Calculated properties

Task: estimate the DFT (LDA) result for CuPt2Ti (110) [P4/mmm] (9.1 Å slab).
Answer: density of electronic states g(E) within roughly 0.2 eV on either side of the Fermi level 0.415 states/eV per atom

Q: What does DFT (r2SCAN) give for AlPtY (010) [Pnma] (4.4 Å slab)?
A: The density of electronic states g(E) within roughly 0.2 eV on either side of the Fermi level is 0.704 states/eV per atom.

Task: estimate the hybrid DFT (HSE06) result for the (101) surface of Cr8Rh [I4/mmm] (8.1 Å film).
Answer: density of electronic states g(E) within roughly 0.2 eV on either side of the Fermi level 0.613 states/eV per atom

Q: What does DFT (r2SCAN) give for PrFe2Si2 [I4/mmm] (remark: doubtful: it relaxed to a cell whose proportions differ from the given one's by over 8%)?
A: The density of electronic states g(E) within roughly 0.2 eV on either side of the Fermi level is 1.186 states/eV per atom, the spin polarisation near the Fermi level is 71.47 % and the maximum site-projected spin moment is 2.594 Bohr magnetons.

Task: estimate the DFT (PBEsol) result for GaNi2Pt [I-4m2].
Answer: density of electronic states g(E) within roughly 0.2 eV on either side of the Fermi level 1.274 states/eV per atom, mean Fermi velocity ⟨vF⟩ 2.138 10⁵ m/s, G_VRH 67.77 GPa, VRH Young's modulus 184.4 GPa, C11 276.7 GPa and C12 182.4 GPa

Task: estimate the DFT (r2SCAN) result for Ag2Pt7 (0001) [P-31m] (13.8 Å slab).
Answer: density of electronic states g(E) within roughly 0.2 eV on either side of the Fermi level 1.102 states/eV per atom

Q: What does hybrid DFT (HSE06) give for WTiO3 [C2/m]?
A: The density of electronic states g(E) within roughly 0.2 eV on either side of the Fermi level is 0.341 states/eV per atom.

Q: What does r2SCAN+rVV10 give for Co3WTi4 (110) [P4/mmm] (4.3 Å slab)?
A: The density of electronic states g(E) within roughly 0.2 eV on either side of the Fermi level is 0.868 states/eV per atom.

Task: estimate the hybrid DFT (HSE06) result for the (100) surface of Mn2Ge [I4/mmm] (8.8 Å film).
Answer: density of electronic states g(E) within roughly 0.2 eV on either side of the Fermi level 0.363 states/eV per atom and spin polarisation near the Fermi level -2.43 %

Task: estimate the hybrid DFT (HSE06) result for SnPt2Sr2 [C2/c].
Answer: density of electronic states g(E) within roughly 0.2 eV on either side of the Fermi level 0.420 states/eV per atom

Q: What does DFT (PBEsol) give for a (010)-oriented slab of Ni3AsS (about 13 Å thick, orientation given in the ordered crystal's axes, with oxygen in place of the outermost sulfur)?
A: The density of electronic states g(E) within roughly 0.2 eV on either side of the Fermi level is 0.845 states/eV per atom.

Task: estimate the DFT (LDA) result for scandium nickel borocarbide [I4/mmm].
Answer: density of electronic states g(E) within roughly 0.2 eV on either side of the Fermi level 0.533 states/eV per atom

Q: What does DFT (r2SCAN) give for Al3PtNb2 (10-10) [P6_3/mmc] (9.0 Å slab)?
A: The density of electronic states g(E) within roughly 0.2 eV on either side of the Fermi level is 0.620 states/eV per atom.

Q: What does MVS give for Pd4Au3In2 [C2/m]?
A: The density of electronic states g(E) within roughly 0.2 eV on either side of the Fermi level is 0.292 states/eV per atom.

Task: estimate the DFT (r2SCAN) result for ZnPdLa2 (110) [P2_1/m] (10.6 Å slab).
Answer: density of electronic states g(E) within roughly 0.2 eV on either side of the Fermi level 1.019 states/eV per atom

Q: What does hybrid DFT (HSE06) give for Cu2Au5 (001) [C2/c] (10.8 Å slab) (remark: doubtful: the cells may differ in a second way, such as a distortion that only some of them made, so their differences needn't come from the stated change)?
A: The density of electronic states g(E) within roughly 0.2 eV on either side of the Fermi level is 0.208 states/eV per atom.

Q: What does hybrid DFT (HSE06) give for CrMo2WN4 (11-20) [P-6m2] (5.6 Å slab) (remark: doubtful)?
A: The density of electronic states g(E) within roughly 0.2 eV on either side of the Fermi level is 0.347 states/eV per atom.

Task: estimate the MS0 result for the (100) surface of AuAg2 [Immm] (7.1 Å film) (remark: doubtful).
Answer: density of electronic states g(E) within roughly 0.2 eV on either side of the Fermi level 0.401 states/eV per atom

Task: estimate the hybrid DFT (HSE06) result for AgSr8 (100) [I4/mmm] (6.8 Å slab).
Answer: density of electronic states g(E) within roughly 0.2 eV on either side of the Fermi level 0.921 states/eV per atom

Q: What does v2-sregTM give for Zr2HfSc (001) [Pnma] (19.2 Å slab)?
A: The density of electronic states g(E) within roughly 0.2 eV on either side of the Fermi level is 0.953 states/eV per atom.

Q: What does DFT (LDA) give for InHf6N (11-20) [R-3] (12.6 Å slab)?
A: The density of electronic states g(E) within roughly 0.2 eV on either side of the Fermi level is 0.974 states/eV per atom.

Task: estimate the DFT (LDA) result for AlPt5 (110) [P4/mmm] (9.8 Å slab).
Answer: density of electronic states g(E) within roughly 0.2 eV on either side of the Fermi level 1.097 states/eV per atom

Task: estimate the LDA (VWN) result for a (110) film of ZrCu2In (about 9 Å thick).
Answer: density of electronic states g(E) within roughly 0.2 eV on either side of the Fermi level 0.505 states/eV per atom

Task: estimate the DFT (r2SCAN) result for Pt4Rh4Mo [I4/mmm].
Answer: density of electronic states g(E) within roughly 0.2 eV on either side of the Fermi level 0.943 states/eV per atom